First-principles data

At the DFT (LDA) level, ZrNi2In3 (space group P6/mmm, hexagonal) shows a computed Eg of 0.00 eV.

At the SevenNet-0 (machine-learned potential) level, ordered Hg0.25Cd0.75Se0.25Te0.75 (space group R3m, rhombohedral) shows a V/N of 35.0 Å3/atom.

According to r2SCAN0, Cd5PbSSe5 (space group R3, rhombohedral) (in the Cd5HgSSe5 lattice) (remark: doubtful: a control may not isolate what it is meant to, or may not be quite as described) has a computed lowest direct bandgap of 3.037 eV.

At the DFT-PBEsol level, WPt3 (space group I4/mmm, tetragonal) (at 5 gigapascals) (remark: without LO-TO splitting) shows a top zone-centre optical mode of 190 cm^-1.

According to PET-OMat-S+D3(BJ) (machine-learned potential), ordered Rb0.5K0.5SbS2 (space group C2, monoclinic) has a V/N of 30.0 Å3/atom.

At the DFT-PBEsol level, Y2HfO3 (space group I4/mmm, tetragonal) shows a basal-plane ρλ of 6.622 10⁻¹⁶ Ω m², a c-axis resistivity–mean free path product of 10.81 10⁻¹⁶ Ω m² and a ν_VRH of 0.362.

At the hybrid DFT (HSE06) level, NbVRh2Pt2Zn2 (space group C222, orthorhombic) shows a V/N of 14.4 Å3/atom.

According to AM05, ordered Sn0.25Si0.75 (space group P3m1, trigonal) (at 4 gigapascals) has a V/N of 22.3 Å3/atom.